Simulation summary

Zr3AuZn2 (space group P4/mmm) by r2SCAN → EFG tensor eigenvalue V$_{zz}$ for Au -16.2 ×10²¹ V/m², quadrupole asymmetry parameter for gold 0.00, modulus of the gold nuclear quadrupole coupling e²Qq/h 214 MHz, highest nuclear quadrupole resonance frequency of gold 107 MHz